formula	system	method	remark	result
unpassivated, adsorbate-free p(2x2) Si₀.₅Ge₀.₅(100) with buckled surface dimers	reaction B2H6 → B2H5* + H*, simulation cell cross-section 1.22 nm²	r²SCAN+rVV10	not checked against measurements; one random arrangement of the alloy; other bonds change too	ΔE_r for forming the adsorbed products from the non-interacting reactants -1.40 eV
amorphous Si3N4 with 4.3 NH2 and 4.3 NH per nm², carrying the product of Mo(C6H6)2 → Mo(C6H6)* + C6H6	reaction Mo(C6H6)* + H2 → MoH(C6H6)* + H* (with that H on an atom that held the fragment, with further changes of bonds), simulation cell cross-section 1.16 nm²	r²SCAN+rVV10	not checked against measurements; its edge-sharing tetrahedra may be unusually reactive; one patch of a glass that a learned potential made; other bonds change too; the precursor's own reaction is doubtful; the slab has a lower form	ΔE_r for forming the adsorbed products from the non-interacting reactants -0.07 eV
reaction Mo((CH3)3CN)2(HN(CH3)2)(NH2)* → Mo((CH3)3CN)2(NH2)* + HN(CH3)2* on Mo/N-terminated β-Mo2N(001)	-	optB88-vdW//rev-vdW-DF2	this method puts whole depositions too far uphill; the program warned about an electronic state	reaction energy at infinite separation of the adsorbed species -0.57 eV
dissociation of SiH₃Br* into SiH₃* and Br* on the Si-terminated TiSi(210) surface (lattice parameters b < c < a)	-	rev-vdW-DF2	not checked against measurements	reaction energy at infinite separation of the adsorbed species -0.17 eV
the reaction H2O2* → OOH* + H* on Cu(111)	-	r²SCAN+rVV10//rev-vdW-DF2	not checked against measurements	reaction energy at infinite separation of the adsorbed species -0.37 eV
the reaction cyclo[CH(O)CH2CH2CHCHCH]* → cyclo[CCH(O)CH2CH2CHCH]* + H* on Ru(10-11)	-	optB88-vdW//rev-vdW-DF2	not checked against measurements	reaction energy at infinite separation of the adsorbed species -0.18 eV
the reaction SiH3* → SiH2* + H* on Si-terminated hexagonal MoSi2(10-11)	-	optB88-vdW//rev-vdW-DF2	not checked against measurements	reaction energy at infinite separation of the adsorbed species -0.33 eV
splitting of CHCHCCH* into co-products CHCHC* and CH* on the (111) face of rhodium	-	r²SCAN+rVV10//rev-vdW-DF2	not checked against measurements; the slab's lower magnetic state isn't used	reaction energy at infinite separation of the adsorbed species -0.24 eV
H-transfer step from adsorbed SiHOH to the Mo(321) surface, SiHOH* → SiOH* + H*	-	rev-vdW-DF2	not checked against measurements	reaction energy at infinite separation of the adsorbed species -0.49 eV
reaction Ir(Me-amd)(CO)2* + O* → Ir(CH3NC(CH3)NCH2)(CO)2* + OH* on Ir(111)	Me-amd: N,N'-dimethylacetamidinate	RPBE//rev-vdW-DF2	this method puts whole depositions too far uphill	reaction energy at infinite separation of the adsorbed species 0.60 eV
Si(100) (2×1) reconstructed surface with every dimer atom capped by one H	reaction Si-H* + SnCl4 → Si-Cl* + SnHCl3, simulation cell cross-section 1.18 nm²	optB88-vdW//r²SCAN+rVV10	not checked against measurements	ΔE_r for forming the adsorbed products from the non-interacting reactants -0.61 eV; E(separated products) − E(separated reactants) -0.24 eV; energy required to desorb the gaseous product 0.37 eV
bare TiN(100)	reaction Mo(MeCp)(CO)2(NO) → O* + C8H7MoNO2* (Mo(MeCp)(CO)2(NO) = dicarbonyl(methylcyclopentadienyl)(nitrosyl)molybdenum) at a full inhibitor layer of bis(dimethylamino)dimethylsilane (bound by SiMe2(NMe2)2 → SiC4H12N* + C2H6N*; 1.1 per nm²), 1.78 nm² cell	optB88-vdW//r²SCAN+rVV10	not checked against measurements	ΔE_r for forming the adsorbed products from the non-interacting reactants -2.75 eV
amorphous Al₂O₃ with 7.2 OH/nm²	reaction [C6H6N]* + Mo(C6H6)2 → [C6H6N]Mo(C6H6)* + C6H6 at a full inhibitor layer of aniline (bound by aniline + OH* → C6H6N* + H2O; 4.5 per nm²), simulation cell cross-section 1.11 nm²	rev-vdW-DF2//r²SCAN+rVV10	not checked against measurements; a structure isn't fully relaxed; one patch of a glass that a learned potential made; the slab has a lower form	ΔE_r for forming the adsorbed products from the non-interacting reactants 2.08 eV; E(separated products) − E(separated reactants) 2.32 eV
reaction ScCp2Cl* + Al* → ScCp2* + AlCl* on Al/Sc-terminated Al3Sc(111)	-	RPBE//rev-vdW-DF2	this method puts whole depositions too far uphill	reaction energy at infinite separation of the adsorbed species 0.21 eV
amorphous HfO₂ with 6.7 OH/nm²	reaction O-[C4H12NSi]* + HfCp(OMe)3 → O-Hf(C5H5)(OMe)2* + [C4H12NSi]OMe (HfCp(OMe)3 = (cyclopentadienyl)trimethoxohafnium) at a full inhibitor layer of bis(dimethylamino)dimethylsilane (bound by SiMe2(NMe2)2 + H* → SiC4H12N* + C2H7N; 1.7 per nm²), simulation cell cross-section 1.19 nm²	HSE06-D3(BJ)//r²SCAN+rVV10	not checked against measurements; one patch of a glass that a learned potential made	ΔE_r for forming the adsorbed products from the non-interacting reactants -0.06 eV; E(separated products) − E(separated reactants) 0.09 eV
elementary step CCC* → C2* + C* on the Si termination of MnP-type RhSi(011) in the b < a < c cell setting	-	r²SCAN+rVV10//rev-vdW-DF2	not checked against measurements	reaction energy at infinite separation of the adsorbed species 0.75 eV
the reaction Ti(N(CH3)2)2Cl2* + AlI3* → Ti(N(CH3)2)2Cl* + AlClI3* on Al-terminated Al3Ti(110)	-	optB88-vdW//rev-vdW-DF2	this method puts whole depositions too far uphill; a bond is so stretched that an adsorbate may be little more than its pieces	reaction energy at infinite separation of the adsorbed species 0.73 eV
clean AlN(11-20)	reaction Ga (adatom) + Al (top layer) → Ga (top layer) + Al (adatom) (an adatom's exchange into the top layer), 1.07 nm² cell	RPBE//r²SCAN+rVV10	not checked against measurements	Δ_rE 1.84 eV
splitting of NiO(CH₂CHCH₂)* into co-products NiO* and CH₂CHCH₂* on the (111) face of nickel	-	optB88-vdW//rev-vdW-DF2	this method puts whole depositions too far uphill	reaction energy at infinite separation of the adsorbed species 0.54 eV
dissociation of adsorbed COOH into adsorbed CO and OH on the Si-terminated NiSi₂(111) surface	-	rev-vdW-DF2	not checked against measurements	reaction energy at infinite separation of the adsorbed species -0.35 eV
amorphous SiO₂ with 4.1 OH/nm²	reaction MoF6 → MoF5* + F* at a full inhibitor layer of acetylacetone (enol) (bound by Hacac → C5H7O2* + H*; 0.7 per nm²), simulation cell cross-section 1.45 nm²	rev-vdW-DF2//r²SCAN+rVV10	not checked against measurements; a product has no bond to the surface, and might desorb; one patch of a glass that a learned potential made; the slab has a lower form	ΔE_r for forming the adsorbed products from the non-interacting reactants -1.11 eV
amorphous WO₃ with 4.1 OH/nm² (model of the native oxide on W)	reaction butanal → C4H7O* + H* (as an enolate), simulation cell cross-section 1.46 nm²	ωB97M-V//r²SCAN+rVV10	not checked against measurements; one patch of a glass that a learned potential made	ΔE_r for forming the adsorbed products from the non-interacting reactants -0.04 eV
the reaction HCO* → CH* + O* on Co/Si-terminated CoSi(100) precovered with 13.7 Si per nm²	1.17 nm² cell	optB88-vdW//rev-vdW-DF2	not checked against measurements; the surface itself rearranges	reaction energy at infinite separation of the adsorbed species -1.28 eV
Rh(C₂H₅)F₃* dissociation into RhF₃* and C₂H₅* on the Al/Rh-terminated RhAl(110) surface	-	rev-vdW-DF2	this method puts whole depositions too far uphill	reaction energy at infinite separation of the adsorbed species 1.19 eV